Simulation summary

Li3V2CrO6 (C2/m) by PBE+U -> a 13.06 Å, lattice parameter b 2.968 Å, c 5.950 Å, angle β between the conventional lattice vectors a and c 103.7 degrees
Cu2InGaSe4 (Fmm2) by MACE-MPA-0 (machine-learned potential) -> energy difference ΔE with respect to the I-4 ordered configuration 0.735 meV/atom
TiGeSiO6 (P2) by mBJ (remark: doubtful) -> electron effective mass 5.59 m₀
DyNiAs (P63/mmc) by DFT-PBE -> cell volume per atom 18.2 A^3/atom
GeC (R-3m) by PBE0@PBE (remark: doubtful: differences from other cells or methods may come from unequal k-meshes, smearings or other settings) -> calculated VBM–CBM gap 1.75 eV
SnGeSi (P3m1) by SCAN -> density of electronic states g(E) within roughly 0.2 eV on either side of the Fermi level 0.023 states/eV per atom
cubic perovskite CsCdF3 (Pm-3m) by DFT-r2SCAN (remark: doubtful) -> harmonic mean of the directional hole effective masses 0.976 m₀
HfZr2Ta3N6 (Pmm2), +1% biaxial strain parallel to (010) by DFT-PBE -> cell volume per atom 11.5 A^3/atom
Ba2SnPbO6 (P4/mmm) by DFT-PBE (remark: doubtful) -> density of electronic states g(E) within roughly 0.2 eV on either side of the Fermi level 0.085 states/eV per atom
SnGeSi4O12 (C2), -2% biaxial strain parallel to (001) by HSE06@PBE -> calculated VBM–CBM gap 5.53 eV
InSbSTe2 (R3m) by PET-OMat-S+D3(BJ) (machine-learned potential) (remark: doubtful: the cell is unstable against strain in DFT) -> elastic stiffness constant C44 8.98 GPa, polycrystalline Poisson's ratio ν (Hill average) 0.391
NiVTe4 (P2_1/m), uniaxially strained by +2.4% along [010] by MACE-MPA-0 (machine-learned potential) -> E(ε) − E(0) 1.494 meV/atom, uniaxial stress (tension positive) 0.811 GPa